Computed values

Calculations on Ca2MnWO6 in R3 (at 300 K) with r²SCAN+U yield a cutoff frequency for 50% of the phonon heat transport of 60 cm⁻¹ and a cutoff frequency for 90% of the phonon heat transport of 179 cm⁻¹.
With r²SCAN, we obtain for CaZr(BO$_3$)$_2$ in R$\bar{3}$ (absolute temperature 300 K) a cutoff frequency for 50% of the phonon heat transport of 82 cm⁻¹ and a cutoff frequency for 90% of the phonon heat transport of 207 cm⁻¹.
Calculations on Mn$_7$Pd$_9$ in I4/mmm (absolute temperature 600 K) with r²SCAN yield a cutoff frequency for 50% of the phonon heat transport of 67 cm⁻¹ and a cutoff frequency for 90% of the phonon heat transport of 136 cm⁻¹.
With r²SCAN, we obtain for CaBiO3 in R3 (at 300 K) a cutoff frequency for 50% of the phonon heat transport of 42 cm⁻¹ and a cutoff frequency for 90% of the phonon heat transport of 134 cm⁻¹.
With r²SCAN+rVV10, we obtain for Cd$_4$TeSe$_2$S in I$\bar{4}$2m (absolute temperature 300 K) a cutoff frequency for 50% of the phonon heat transport of 23 cm⁻¹ and a cutoff frequency for 90% of the phonon heat transport of 59 cm⁻¹.
With r²SCAN, we obtain for SrPd(PO$_4$)$_2$ in C2/c (absolute temperature 600 K) a cutoff frequency for 50% of the phonon heat transport of 62 cm⁻¹ and a cutoff frequency for 90% of the phonon heat transport of 456 cm⁻¹.
With r²SCAN+rVV10, we obtain for BaSrMgSbAs in Cmc2$_1$ (absolute temperature 600 K) a cutoff frequency for 50% of the phonon heat transport of 38 cm⁻¹ and a cutoff frequency for 90% of the phonon heat transport of 93 cm⁻¹.
With r²SCAN+U, we obtain for ZnNi$_2$IrO$_6$ in R3 (absolute temperature 300 K) a cutoff frequency for 50% of the phonon heat transport of 60 cm⁻¹ and a cutoff frequency for 90% of the phonon heat transport of 118 cm⁻¹.
Calculations on CuGeO$_3$ in C2/m (absolute temperature 300 K) with r²SCAN+rVV10 yield a cutoff frequency for 50% of the phonon heat transport of 75 cm⁻¹ and a cutoff frequency for 90% of the phonon heat transport of 217 cm⁻¹.
With r²SCAN+U, we obtain for Mg$_2$CrV$_3$O$_8$ in R$\bar{3}$ (absolute temperature 600 K) a cutoff frequency for 50% of the phonon heat transport of 93 cm⁻¹ and a cutoff frequency for 90% of the phonon heat transport of 217 cm⁻¹.
Calculations on perovskite BaSnO$_3$ (absolute temperature 600 K) with r²SCAN yield a cutoff frequency for 50% of the phonon heat transport of 90 cm⁻¹ and a cutoff frequency for 90% of the phonon heat transport of 288 cm⁻¹.
With r²SCAN+U+rVV10, we obtain for Sr4Mn3O8Cl2 in I4/mmm (at 300 K) a cutoff frequency for 50% of the phonon heat transport of 90 cm⁻¹ and a cutoff frequency for 90% of the phonon heat transport of 311 cm⁻¹.